When Ir3Si2Al (P4/mmm) is calculated with PET-OMAD-S (machine-learned potential), the frequency of the lowest Γ-point optical mode (negative values denote imaginary frequencies) is 39.11 1/cm.
We ran MACE-MPA-0 (machine-learned potential) on B2 AuMg (Pm-3m) (+2.25% biaxial strain in the (001) plane, other dimensions held) (remark: without LO-TO splitting) and found that its highest phonon wavenumber at q = 0 (without LO–TO splitting) is 164 1/cm.
When ZrSeH2 (R3m) is calculated with PBEsol, the volume is 11.9 A^3/atom.
We ran PBEsol+D3 on GaAl2As3 (P3m1) (+2.4% biaxial strain in the (11-20) plane) and found that its E_strained − E_unstrained is 12.25 meV/atom and its mean in-plane normal stress in the tension-positive convention is 3.506 GPa.
When SrAg2SiS4 (I222) is calculated with r2SCAN+D3(BJ) (remark: doubtful: it includes the strain energy of another functional's geometry), the ΔEf is -1.08 eV per atom.
We ran OFR2 on CaIrNiP2 (I-4m2) and found that its ΔEf is -0.79 eV per atom.
When HfPtZn2 (Fm-3m) is calculated with MACE-MPA-0 (machine-learned potential), the ΔEf is -0.47 eV per atom.
We ran PBEsol on IrPSe (P213) and found that its εs is 19.9.
We ran HSE06 on SnTi3CGe3 (P3m1) and found that its N(E) within ~0.2 eV of EF is 0.470 states/eV per atom.
We ran rVV10 on InAl2S3 (C2/m) and found that its volume is 24.1 A^3/atom.
When ScIn2AlN4 (Cmmm) is calculated with optB88-vdW (remark: doubtful: it includes the strain energy of another functional's geometry), the ΔEf is -0.84 eV per atom.
When MgHgZn2Te4 (Cm) is calculated with HSE06, the theoretical energy band gap is 1.44 eV.
We ran r²SCAN on Pt2InSn (P4/mmm) and found that its ρλ perpendicular to the c-axis is 10.95 10⁻¹⁶ Ω m² and its ρλ product along [001] is 10.59 10⁻¹⁶ Ω m².
When MgTiIrAl (F-43m) is calculated with PET-OMAD-S (machine-learned potential), the volume is 15.0 A^3/atom.
When Nb2Ga3Pd3 (C222) is calculated with OFR2 (remark: doubtful: the cell and its end members may not have kept one structure), the E_mix (ref. NbPd3 and NbGa3, both I4/mmm) is 93.29 meV/atom.
When WC-type ruthenium monoboride is calculated with PET-OMAD-S (machine-learned potential), the ΔEf is -0.37 eV per atom.